Computed values

Calculations on the (101̄1) facet of Mg₂PbF₆ (P3̄1m) (film thickness 10.3 Å) with r²SCAN yield a surface energy of 0.52 J/m2.

With GGA-PBEsol, we obtain for the (101̄0) facet of ScPd₂In₂ (P3̄m1) (film thickness 11.8 Å) a surface energy of 1.50 J/m2.

With r²SCAN+D3(BJ)-ATM, we obtain for the (010) facet of Ga₂AlAsSe₃ (Cm) (film thickness 5.8 Å) (remark: doubtful: the cell's symmetry or starting geometry may have kept it from a lower structure) a surface energy of 0.66 J/m2.

Calculations on the (100) surface of BaAg3Sb2 (C2/m) (7.9 Å film) with r²SCAN+SOC (remark: doubtful: it includes the strain energy of another functional's geometry) yield a surface energy of 0.70 J/m2.

With HSE, we obtain for the (100) facet of perovskite InCrO₃ (film thickness 8.0 Å) (remark: not the ground state) a surface energy of 1.61 J/m2.

With PET-MAD-S 1.6 (machine-learned potential), we obtain for the (100) surface of Nb2TiMoC4 (I-4m2) (6.6 Å film) a surface energy of 1.43 J/m2.

Calculations on the (010) surface of Rb2Cd2OSe2 (C2/m) (4.3 Å film) with MACE-MPA-0 (machine-learned potential) yield a surface energy of 0.31 J/m2.

With N12, we obtain for the (10-10) surface of Sc3Ru2IrAl3 (P-62m) (17.6 Å film) (remark: doubtful: it includes the strain energy of another functional's geometry) a surface energy of 1.90 J/m2.

Calculations on the (001) facet of MnGaGe (I4/mmm) (film thickness 17.2 Å) with r²SCAN (remark: doubtful) yield a surface energy of 0.97 J/m2.

Calculations on the (001) facet of CaCo₄Sn₆ (I4̄2m) (film thickness 13.9 Å) with BLYP (remark: doubtful: it includes the strain energy of another functional's geometry) yield a surface energy of 0.41 J/m2.

With r²SCAN, we obtain for the (11-20) surface of Ti3AgS6 (R-3) (5.8 Å film) a surface energy of 0.57 J/m2.

Calculations on the (101̄0) facet of IrAl₂ (P6̄2m) (film thickness 6.1 Å) with GGA-PBEsol yield a surface energy of 1.99 J/m2.

With r²SCAN, we obtain for the (100) facet of HfSi₂C₃ (Imm2) (film thickness 9.6 Å) a surface energy of 2.04 J/m2.

With GGA-PBEsol, we obtain for the (100) facet of Ca₂Pt₂Sn (Immm) (film thickness 8.9 Å) a surface energy of 1.07 J/m2.

Calculations on the (010) surface of Mg2Au3Ag3 (Immm) (9.6 Å film) with HSE (remark: doubtful: it includes the strain energy of another functional's geometry) yield a surface energy of 0.74 J/m2.

With HSE03+SOC, we obtain for the (112̄0) facet of GaAl₃N₃As (P3m1) (film thickness 6.5 Å) (remark: doubtful: it includes the strain energy of another functional's geometry) a surface energy of 0.64 J/m2.

With DFT-LDA, we obtain for the (110) surface of TiRuRhZn (P4mm) (6.5 Å film) (remark: doubtful: it includes the strain energy of another functional's geometry) a surface energy of 2.66 J/m2.

Calculations on the (112̄0) facet of Ta₂CN (P3m1) (film thickness 4.8 Å) with DFT-LDA (remark: doubtful: it includes the strain energy of another functional's geometry) yield a surface energy of 1.88 J/m2.

With TM, we obtain for the (010) facet of NbCrTe₅ (P2₁/m) (film thickness 9.6 Å) (remark: doubtful: it includes the strain energy of another functional's geometry) a surface energy of 0.82 J/m2.

With SevenNet-0 (machine-learned potential), we obtain for the (112̄0) facet of BaRh₂In (R3̄m) (film thickness 9.2 Å) a surface energy of 0.86 J/m2.

Calculations on the (112̄0) facet of ordered AlP₀.₅As₀.₅ (P6̄m2) (film thickness 5.5 Å) with r²SCAN yield a surface energy of 0.41 J/m2.

With GGA-PBEsol, we obtain for the (001) facet of Pt₂Ni (I4₁/amd) (film thickness 17.1 Å) a surface energy of 2.57 J/m2.

Calculations on the (100) surface of Sc2InN3 (Pmmn) (9.6 Å film) with r²SCAN+D3(BJ)+SOC yield a surface energy of 2.80 J/m2.

Calculations on the (0001) surface of SnNi2Se3 (P-3m1) (15.2 Å film) with WC (remark: doubtful: it includes the strain energy of another functional's geometry) yield a surface energy of 0.36 J/m2.

Calculations on the (101̄0) facet of CrRhAs (P6̄2m) (film thickness 16.6 Å) with MACE-MPA-0 (machine-learned potential) (remark: not the ground state) yield a surface energy of 1.20 J/m2.

With r²SCAN-L, we obtain for the (101) facet of MgSc₅Ir₄ (P4/mmm) (film thickness 12.3 Å) (remark: doubtful: it includes the strain energy of another functional's geometry) a surface energy of 1.97 J/m2.

Calculations on the (110) surface of CsRbBr2F2 (I4mm) (11.8 Å film) with HSE yield a surface energy of 0.07 J/m2.

With HSE, we obtain for the (010) facet of Ba₂AlSiP (P2₁/m) (film thickness 4.3 Å) a surface energy of 0.43 J/m2.

With DFT-LDA, we obtain for the (001) facet of CdGeO₃ perovskite (film thickness 10.5 Å) (remark: doubtful: it includes the strain energy of another functional's geometry) a surface energy of 1.16 J/m2.

With EAM (force field), we obtain for the (110) facet of MgZrPtAg (F4̄3m) (film thickness 4.6 Å) a surface energy of 1.27 J/m2.

With DFT-LDA, we obtain for the (112̄0) facet of YNi₄GaAl₂ (R3̄m) (film thickness 4.0 Å) (remark: doubtful: it includes the strain energy of another functional's geometry) a surface energy of 1.92 J/m2.

Calculations on the (112̄0) facet of Ti₂Ru₄PtAl₃ (R3m) (film thickness 8.5 Å) with HSE (remark: doubtful: it includes the strain energy of another functional's geometry) yield a surface energy of 2.72 J/m2.